First-principles data

## tetragonal SnO2(101) grown on monoclinic Te2O5(10-1), lattice match 4
r2SCAN+rVV10 results
work of separation: 2.00 J/m²
shortest distance across: 2.02 Å
interface dipole: -0.0635 eV

## Zn(0001) in contact with Al2O3(0001) (corundum structure)
r2SCAN+rVV10 results
remark: this method failed a lab check: a work of adhesion's change between two substrates
work of separation: 0.740 J/m²
work of adhesion (at most twice the metal's surface energy): 0.741 J/m²
contact angle: 73.5 degrees

## cubic KMgF3(100) grown on tetragonal Pb2ZrTiO6(110) [perovskite (100)]
r2SCAN+rVV10 results
work of separation: 1.62 J/m²
shortest distance across: 2.10 Å
interface dipole: -1.33 eV

## W(110) in contact with KTaO3(110) (cubic perovskite type)
r2SCAN+rVV10 results
remark: this method failed a lab check: a work of adhesion's change between two substrates
work of separation: 1.74 J/m²
work of adhesion (at most twice the metal's surface energy): 1.74 J/m²
contact angle: 124 degrees